Simulation summary

At the r²SCAN+rVV10 level, the cubic ZnS(110)/anosovite-type Ta3N5(001) interface, fit 2 shows a work of separation of 1.43 J m-2, a minimum atom–atom distance between film and substrate of 1.97 Å and an interface dipole (ID) of 0.978 eV.
At the r²SCAN+rVV10 level, Fm-3m Mg2Ge(110) on R-3m RbLaO2(10-14) shows a work of separation of 0.839 J m-2, a minimum atom–atom distance between film and substrate of 1.95 Å and an interface dipole (ID) of 2.74 eV.
According to DFT-r2SCAN, Pt3Ti in contact with amorphous ZrO2 (remark: a learned potential made the glass) has a separated-electrode WF of 4.57 eV and a work of separation with slabs frozen at the interface geometry of 2.02 J m-2.
At the r²SCAN+rVV10 with HSE06 band edges level, the B1 KF(100)/α-SrBr2(001) heterointerface shows a barrier height for holes going from KF to SrBr2 of -2.21 eV and a barrier height for electrons going from SrBr2 to KF of 0.681 eV.
According to r²SCAN+rVV10 with HSE06 band edges, the trigonal SiO2(10-10)/wolframite-type InNbO4(010) heterointerface has a barrier height for holes going from SiO2 to InNbO4 of 0.429 eV and a barrier height for electrons going from InNbO4 to SiO2 of 3.42 eV.
At the r²SCAN+rVV10 level, Pm-3m Pd3Sn(100) on Fm-3m SrO(100) shows a minimum atom–atom distance between film and substrate of 2.33 Å and an interface dipole (ID) of 2.45 eV.
According to DFT-r2SCAN, Ni2MoTa3B4 in Cm has a ΔHf of -0.7 eV per atom.
At the r²SCAN+rVV10 level, Sc4Bi3Te in Cmmm shows a shear modulus of 40 GPa and an elastic modulus of 99 GPa.
At the DFT-r2SCAN level, PtRhCoFe6Mn in P4mm shows a strain ε of the best symmetry-retaining coincidence lattice with InP(001) of 1.4 %, a smallest commensurate supercell area on InP(001) with strain ≤ 2% of 17 Å², an ε_misfit for the best simple lattice match to InP(001) without symmetry breaking of 1.4 % and a misfit strain for the best simple lattice match to InP(001) of 1.4 %.
According to r²SCAN+rVV10, F-43m ZnTe(110) on R-3c LaAlO3(11-20) has a work of separation of 0.693 J m-2, a minimum atom–atom distance between film and substrate of 1.97 Å and an interface dipole (ID) of 0.899 eV.
According to r²SCAN+rVV10 with HSE06 band edges, the trigonal MgCl2(0001)/zircon-type NbBO4(100) heterointerface has a barrier height for holes going from MgCl2 to NbBO4 of -0.146 eV and a barrier height for electrons going from NbBO4 to MgCl2 of 2.55 eV.
According to r²SCAN+rVV10, Cd9O2S7 in P-4m2 has a ΔHf of -0.9 eV per atom.
According to r²SCAN+rVV10 with HSE06 band edges, the α-SrBr2(110)/tetragonal CuInSe2(101) heterointerface has a barrier height for holes going from SrBr2 to CuInSe2 of -2.29 eV and a barrier height for electrons going from CuInSe2 to SrBr2 of 2.48 eV.
According to r²SCAN+rVV10, the rhombohedral Al2O3(01-12)/monoclinic Ta2O5(110) interface has a work of separation of 1.36 J m-2, a minimum atom–atom distance between film and substrate of 1.87 Å and an interface dipole (ID) of -0.392 eV.
According to HSE06 with spin–orbit coupling, the Ge/AlAs0.375P0.625 heterojunction on Ge(110) has a barrier height for holes going from Ge to AlAs0.375P0.625 of 1.44 eV, a calculated band gap Eg of Ge of 0.716 eV and a calculated band gap Eg of AlAs0.375P0.625 of 1.99 eV.
According to DFT-r2SCAN, Ru4Be3Si in P4/mmm has a ΔHf of -0.4 eV per atom.